We ran r²SCAN on the (001) facet of Nb6Mn6ZnGaSi4 (#12) and found that its surface energy is 2.33 J/m2. We ran r2SCAN+rVV10 on B2O2S (#1) and found that its energy of formation is -1.85 eV/atom.